1. free h-BN monolayer in vacuum, one impact of a neutral 25 eV Ar atom, incident along the normal, aimed at a point 0.1 Å from the middle of the widest gap between the top atoms, on a line that passes 1.35 Å from N at the top and 1.38 Å from B at the top, slab at 0 K, depths below the host's highest atom, negative above it: r2SCAN molecular dynamics (remark: one trajectory, not a mean) distance from the projectile to its nearest atom (at 1.2 fs) 3.49 Å, distance from the projectile to its nearest atom (at 7.1 fs) 2.90 Å, distance from the projectile to its nearest atom (at 13 fs) 2.37 Å, distance from the projectile to its nearest atom (at 20.6 fs) 1.93 Å, distance from the projectile to its nearest atom (at 22 fs) 1.89 Å, distance from the projectile to its nearest atom (at 49.1 fs) 2.58 Å
2. Ru(0001) with a quarter monolayer of atomic oxygen adsorbed at hcp hollows in a (2×2) arrangement, surface O atom (bonded to Ru, and to Si of the adsorbate; 0.8 Å above the adsorbate-free surface's top heavy atom) beside reacted SiH3(NEt2) (split into C4H11NSi (on O and Ru) and 2 × H (on Ru)), adsorbate coverage of 0.99 per nm²: r2SCAN+rVV10 (remark: other products may be lower) bond length O-Ru 2.02 Å, bond length O-Si (to the adsorbate) 1.63 Å
3. alpha-quartz SiO2, Ga_{Si}-S_{O} complex, charge 0, spin 1/2, about C1 symmetry, nucleus: Ga with 3 O at 1.76 to 1.79 Å and 1 S at 2.34 Å, part of the defect, 2.34 Å from the atom with the most spin: PBEsol on HSE06 geometries (remark: the isotropic part lacks core polarization) isotropic ⁶⁹Ga hyperfine coupling a -44.0 MHz, axial ⁶⁹Ga hyperfine coupling b (A∥ = a + 2b) -1.72 MHz
4. molecular N2 at an interstitial site in a-InGaZnO4 generated with a cooling rate of 270 K/ps, located by a void, where at net charge 0 it sits as N2 in molecular form, one N free of metal bonds and the other forming a 2.52 Å In–N bond, electron chemical potential at the CBM, referred to gaseous N2: HSE06 hybrid DFT (remark: a learned potential made the glass; not checked against measurements; without dispersion; one site in one model) formation energy (charge 0) 1.11 eV
5. orthorhombic RhSi [Pnma, No. 62], Si diffusion via vacancies, host-atom diffusion, axes chosen so that c > a > b: RPBE on r2SCAN geometries (remark: not checked against measurements; a lower path may be missing; activation energies built on it missed their lab check) migration barrier (along [010]) 1.11 eV, upper bound on the migration barrier (in all three dimensions) 1.56 eV
6. cubic Y2O3 [Ia-3, No. 206], Ca_{Y}-Ca_{Y} complex, charge -1, spin 1/2, on the Y site with 6 O at a mean 2.28 Å and the Y site with 6 O at a mean 2.28 Å, about C1 symmetry, nucleus: Ca with 6 O at 2.24 to 2.63 Å, part of the defect, 2.63 Å from the atom with the most spin: DD-PBE0 on HSE06 geometries (remark: this charge is never the stable one) quadrupole coupling eQVzz/h of ⁴³Ca -2.34 MHz, net spin on the atom (in its Voronoi cell) 0.003 electrons
7. fifth transition state in the aqueous cleavage of the Si-O bond of Si(NH2)2(OH)-OSiH3 (a cluster model of silicon oxynitride) by HF with HCl, 3 further explicit waters, etchant at 1 mol/L, its parts already together, associative path; at this point: H transfer: ωB97M-V/SMD//B3LYP-D4 Si-O Wiberg bond order (bond to the leaving group) 0.55, intrinsic atomic orbital charge on the central Si 1.84 e, intrinsic atomic orbital charge on the leaving O -1.01 e
8. monoclinic HfO2, Y_{Hf}-Cu_{i} complex, in the q = +2 charge state: r2SCAN meta-GGA Bader charge of Hf (one atom 4.5 Å from the defect's centre) 2.66 e, Bader charge of O (one atom 4.7 Å from the defect's centre) -1.34 e, Bader charge of O (one atom 5.2 Å from the defect's centre) -1.34 e
9. Si adatom on Nb(110): transition-state theory on r2SCAN+rVV10 (remark: this method missed its lab check on barriers) rate per path of hopping in the easiest direction (25 °C) 7100 s⁻¹, rate per path of hopping in the easiest direction (100 °C) 420000 s⁻¹, rate per path of hopping in the easiest direction (250 °C) 4.5e+07 s⁻¹, rate per path of hopping in the easiest direction (400 °C) 6e+08 s⁻¹
10. zircon-type HfSiO4, Ti_{Hf}-V_{Hf} complex, in the q = 0 charge state: r2SCAN meta-GGA Bader charge of Si (one atom 4.0 Å from the defect's centre) 3.19 e, Bader charge of Hf (one atom 4.5 Å from the defect's centre) 2.72 e
11. the aqueous oxidation of the Si-Si bond of SiH(SiH3)2-SiH3 (a cluster model of silicon) by H2O2, 4 further explicit waters, etchant at 1 mol/L, multistep oxidation: B3LYP-D4/C-PCM (remark: this method missed its lab check) Gibbs energy rise at 25 °C (between the two points that set ωB97M-V's barrier) 128.7 kJ/mol
12. monoclinic ZrO2 [P21/c, No. 14], C_{O}-N_{O} complex, charge +2, spin 1/2, on the O site with 3 Zr at a mean 2.09 Å and the O site with 3 Zr at a mean 2.09 Å, about C1 symmetry, nucleus: Zr with 5 O at 2.06 to 2.18 Å, 1 N at 2.28 Å and 1 C at 2.29 Å, 2.29 Å from the atom with the most spin: HSE06 hybrid DFT (remark: not checked against measurements) quadrupole coupling eQVzz/h of ⁹¹Zr 33.3 MHz, field-gradient asymmetry η 0.55
13. a-GaZnO (Ga:Zn = 1:1), Ga atom (with a share of the trapped electrons; neighbours O at 1.87, 1.89 and 2.10 Å; nearest metal Ga at 2.55 Å; 1.47 Å from the defect) at an O vacancy (charge 0; the missing O was bonded to 2 Ga and 1 Zn; nearest metals Ga at 1.5 Å, Ga at 1.7 Å, Ga at 3.5 Å, Ga at 3.6 Å and Zn at 3.6 Å): HSE06 ΔSCF on r2SCAN geometries (remark: not checked against measurements; a learned potential made the glass; includes a lasting rearrangement of the glass) core-level Ga 2p binding-energy shift (relative to its element's mean in the defect-free film) 0.14 eV
14. O vacancy with added H near the Al2O3/GaN(0001) interface, interface 1, GaN (0001) (Ga face)/amorphous Al2O3, d = 1.1 Å into the Al2O3: HSE06 hybrid DFT (remark: one site in one model; the passivant doesn't stay bonded at the defect) net spin moment (charge state +2) 1 μB, length of the H atom's shortest bond, to O (charge state +2) 0.964 Å, intrinsic atomic orbital (IAO) charge of the H atom (charge state +2) 0.38 e, largest Hirshfeld spin of one atom, on Ga (charge state +2) 0.41 μB
15. Rh(111) (clean surface), Cl atom (bonded to W, and to Rh of the surface; one of 2 alike) of intact adsorbed WCl5, adsorbate coverage of 1.01 per nm²: RPBE ΔSCF on r2SCAN+rVV10 geometries (remark: its lab check passed, but had no case like this; includes a rearrangement of the slab; may be in another magnetic state; at best metastable, as a reacted form is lower) core-level Cl 2p3/2 binding energy (from the Fermi level, calibrated to one measured line) 198.59 eV
16. SiO2 on polar 4H-SiC surfaces, Si vacancy (charge -3; spin moment 1 μB; 6.4 Å into the 4H-SiC from the interface at the C face (000-1) of 4H-SiC; nearest its centre are C at 2.1 Å, C at 2.1 Å and C at 2.1 Å) in a stack: PBEsol on HSE06 geometries (remark: atoms' shifts narrowly missed their lab check; one small model of the interface) initial-state Si 2p binding-energy shift caused by the defect (mean over 2 atoms 3.1 Å from the defect's centre) -1.21 eV, initial-state C 1s binding-energy shift caused by the defect (one atom 3.1 Å from the defect's centre) -1.28 eV
17. net deposition reaction 5 Ti(N(CH3)2)4(gas) + 3 SiH3CH3(gas) = Ti5Si3(solid) + 20 CH3NCH2(gas) + 13 H2(gas) + 3 CH4(gas): r2SCAN+rVV10//rev-vdW-DF2 (remark: this method missed its lab check, putting depositions too far uphill) electronic reaction energy 28.44 eV, reaction free energy with each gas at 1 bar (200 °C) 6.90 eV, reaction free energy with each gas at 1 bar (300 °C) 3.10 eV, reaction free energy with each gas at 1 bar (400 °C) -0.72 eV
18. a-InGaO (In:Ga = 1:5), O atom (bonded to 2 In and 1 Ga; 3.78 Å from the defect) at interstitial H (charge -1; as H on metal; nearest metals Ga at 1.5 Å, Ga at 2.2 Å, Ga at 2.6 Å, Ga at 3.2 Å and Ga at 3.3 Å): r2SCAN meta-GGA (remark: not checked against measurements; a learned potential made the glass; usually not the lowest form at this charge; without the cell's charged background, about 0.2 eV higher per unit of positive charge; with the core hole its sign may differ) initial-state O 1s binding-energy shift (relative to its element's mean in the defect-free film) -0.31 eV, initial-state O 1s binding-energy shift (relative to the same atom without the defect) 0.10 eV
19. the aqueous cleavage of the Ge-O bond of Ge(OH)F2-OSiH3 (a cluster model of SiGe's oxide) by HF, 3 further explicit waters, etchant at 1 mol/L, associative path: B3LYP-D4/C-PCM (remark: this method missed its lab check; another path, with a much lower barrier, may be taken instead) Gibbs energy rise at 25 °C (between the two points that set ωB97M-V's barrier) 41.7 kJ/mol
20. an extra Au atom in amorphous HfO2, charge 0, mean over cells' lowest sites: r2SCAN meta-GGA (remark: a learned potential made the glass) Bader charge of Au -0.07 e, net spin moment 1 μB
21. rutile GeO2:Si (P42/mnm) with Si_Ge on 2.08% of Ge sites, 7.5×10²⁰ cm⁻³, periodic dopants in charge state q = 0, undoped lattice parameters from r2SCAN, w/o SOC: LAK on r2SCAN geometries (remark: the same calculation in HSE06 missed its lab check) theoretical change in the band gap on doping (between the host-like band edges) -0.004 eV
22. entrance-channel complex of the gas-phase GaF3 + H2O2 → Ga(OOH)F2 + HF protolysis, spin-zero state: r2SCAN-D4//ωB97X-D3(BJ) (remark: not checked against measurements) enthalpy at 298 K relative to the separated reactants -107.1 kJ/mol
23. H3PO4-aided Si-O hydrolysis step in aqueous etching of Ga silicate (cluster model Si(OH)3-OGa(OH)2(H2O)), extra explicit waters: 3, etchant: 1 M, mechanism: associative: ωB97M-V/SMD//B3LYP-D4 (remark: this method missed its lab check; B3LYP-D4 and ωB97M-V disagree, so the saddle may be misplaced; the metal has fewer neighbors than in many solids, so may react far more easily than its film; the metal may hold too few waters; forms with a further bridge, which can be much lower, were left out) Gibbs energy barrier at 25 °C (largest rise from the reactants or any minimum reached first) 63.8 kJ/mol, log10 of the Eyring rate per bond in s⁻¹ (25 °C, 1 mol/L of etchant) 1.6
24. cation-deficient wurtzite ZnO with 4.17% of cation sites vacant to compensate Sc on 8.33% of cation sites, fully relaxed Zn42Sc4O48 supercell, one special quasi-random structure: r2SCAN meta-GGA (remark: the same calculation in HSE06 missed its lab check) theoretical band gap (counting any defect levels) 1.58 eV
25. the aqueous cleavage of the Al-N bond of Al(OH)2(H2O)-NH2 (a cluster model of AlN) by HF, 3 further explicit waters, etchant at 1 mol/L, a path on which the metal first binds the new group: ωB97M-V/SMD//B3LYP-D4 (remark: this method missed its lab check; the metal has fewer neighbors than in many solids, so may react far more easily than its film; the metal may hold too few waters; ωB97M-V's barriers on metals are below measured ones) Gibbs energy barrier at 25 °C (largest rise from the reactants or any minimum reached first) 33.5 kJ/mol, log10 of the Eyring rate per bond in s⁻¹ (25 °C, 1 mol/L of etchant) 6.9
26. t-ZrO2 (space group P42/nmc) with 3.12% Mg on cation sites, 1.56% compensating V_O and 1.56% uncompensated V_O, each per O site, fully relaxed Zr31MgO62 supercell, one special quasi-random structure: HSE06 hybrid DFT (remark: the same calculation in r2SCAN+rVV10 missed its lab check) mean static permittivity (at fixed strain) 47.6, lowest principal static permittivity (at fixed strain) 19.6, middle principal static permittivity (at fixed strain) 61.4, highest principal static permittivity (at fixed strain) 61.8
27. first transition state in the aqueous cleavage of the Zr-O bond of Zr(OH)3-OZr(OH)3 (a cluster model of ZrO2) by HO2⁻ (keeping its O-O bond), 3 further explicit waters, etchant at 1 mol/L, a path on which the metal first binds the new group; at this point: Zr-O forms: ωB97M-V/SMD//B3LYP-D4 Zr-O Wiberg bond order (bond to the leaving group) 0.51, intrinsic atomic orbital charge on the central Zr 1.75 e, intrinsic atomic orbital charge on the leaving O -0.82 e, Zr-O Wiberg bond order (forming bond) 0.07
28. C2H5 adsorbed on the Mo(110) surface precovered with 3.6 × 10^14 PF3/cm², simulation cell of 1.12 nm² in the surface plane: rev-vdW-DF2 shortest bond from adsorbate C to surface Mo 2.25 Å, shortest bond from adsorbate H to surface Mo 2.03 Å, longest C-H bond length within the adsorbate 1.17 Å, C-C bond length within the adsorbate 1.52 Å
29. a-InZnO (In:Zn = 1:5), O atom (bonded to 4 Zn; 3.35 Å from the defect) at an O vacancy (charge 0; the missing O was bonded to 1 In and 3 Zn; nearest metals Zn at 1.7 Å, Zn at 1.9 Å, Zn at 2.0 Å, In at 2.6 Å and Zn at 3.1 Å): r2SCAN meta-GGA (remark: not checked against measurements; a learned potential made the glass; it may ionize in a larger cell; with the core hole its sign may differ) initial-state O 1s binding-energy shift (relative to its element's mean in the defect-free film) -0.22 eV, initial-state O 1s binding-energy shift (relative to the same atom without the defect) -0.17 eV
30. amorphous Al2O3 surface with an OH density of 7.2 nm⁻², etch step *Al + *OH + HI(g) → *Al-I + H2O(g) (HI turning OH into H2O), lateral cell area of 1.11 nm²: RPBE//r2SCAN+rVV10 (remark: not checked against measurements; a higher saddle may lie on the way; a lower path may exist; one patch of a glass that a learned potential made; other bonds change too; the saddle covers only a later part of the step; the saddle covers only part of the step; the surface is metastable, as it has a lower form) reverse barrier (from the adsorbed products) 0.08 eV
31. slab model of the orthorhombic Pca21 Hf0.5Zr0.5O2 (100) surface (free-standing, 6 cation layers), polar c axis, Hf planes alternating with Zr planes, every face carrying 1 units of 3 O exchanged for 2 N per 26 Å² cell: PBEsol on r2SCAN+rVV10 geometries (remark: not checked against measurements; the bare film is only metastable) energy change from the bare film (per 3 O replaced by 2 N, taking up NH3 and giving off H2O, negative if favorable) 4.776 eV
32. amorphous In-Zn oxide (In:Zn = 5:1), In atom (neighbours O at 2.08, 2.13, 2.18 and 2.24 Å; H at 1.80 Å; nearest metal Zn at 3.10 Å; 1.8 Å from the defect) at two interstitial H from a split H2 (charge 0; as one H on metal and a hydroxyl; the metals nearest to either H are In at 1.8 Å, Zn at 2.3 Å, In at 2.6 Å, In at 2.8 Å and In at 3.2 Å): HSE06 on r2SCAN geometries (remark: such values missed their lab check, which had only other elements; a learned potential made the glass) quadrupole coupling C_Q of ¹¹⁵In 250 MHz, field-gradient asymmetry η 0.60